First-principles data

At the DFT-r2SCAN level, ScRu2In (#123) shows a CIELAB lightness L* of 69, a color coordinate a* of -1, a b* (CIELAB color) of -6 and a chroma C* of 6. According to DFT-HSE06, Ce2AcCuN4 (#63) has a calculated energy band gap of 1.80 eV. At the DFT-r2SCAN level, Ag3BO3 (R-3c) shows a mean net atomic charge of Ag from Bader analysis of 0.60 e, a mean net atomic charge of B from Bader analysis of 2.41 e and a mean net atomic charge of O from Bader analysis of -1.40 e. At the DFT-HSE06 level, Ba6Sb2PN (#14) shows a calculated smallest direct gap of 1.36 eV, a calculated band gap with SOC of 1.35 eV and a calculated direct gap E_g,dir with spin-orbit coupling included of 1.35 eV. At the DFT-r2SCAN level, Li2PaWO6 (#2) shows a mean Li Bader volume of 3.0 Å³, a mean Pa Bader volume of 16.1 Å³, a mean W Bader volume of 9.5 Å³ and a mean O Bader volume of 14.2 Å³. According to r²SCAN+U, Fr2MoOF5 (#107) has a Mo-site μ_spin magnitude (incl. SOC) of 0.45 Bohr magnetons and a total m_s (with SOC) of 1.00 μB per formula unit. At the r²SCAN+U+rVV10 level, Rb2CoBr4 (#62) shows a mean Rb Bader volume of 29.5 Å³, a mean Co Bader volume of 13.7 Å³ and a mean Br Bader volume of 41.3 Å³. At the DFT-r2SCAN level, TiFeCoZn (#47) shows an ε_2^inter(3 eV) of 20 and an ε_2^inter(5 eV) of 7.4. According to DFT-r2SCAN, K2NHS2O7 (#14) has a hole effective mass along b of 7.0 mₑ and a hole effective mass along the c axis of 15 mₑ. At the r²SCAN+rVV10 level, C11H4O3S2 (#4) shows a modulus of elasticity in shear of 8.2 GPa, a Young's modulus E of 20.7 GPa, a ν of 0.26, a crystallographic density D_x of 1.77 g cm⁻³, a bulk modulus under hydrostatic loading of 12.5 GPa and a universal anisotropy index A^U of 2.2. At the DFT-r2SCAN level, Y4ZrPd15 (P4/mmm) shows an ε_2^inter(0.5 eV) of 13, an ε_2^inter(0.75 eV) of 3.6, an ε_2^inter(1 eV) of 4.6, an ε_2^inter(1.25 eV) of 8.0, an ε_2^inter(1.5 eV) of 6.5 and an ε_2^inter(2 eV) of 22. According to DFT-r2SCAN, Hf5AgSn3 (P63/mcm) has a Hf 5d projected DOS at the Fermi level (states/eV per Hf atom) of 0.92, an Ag 4d projected DOS at the Fermi level (states/eV per Ag atom) of 0.042, a Sn 5s projected DOS at the Fermi level (states/eV per Sn atom) of 0.017 and a Sn 5p projected DOS at the Fermi level (states/eV per Sn atom) of 0.11.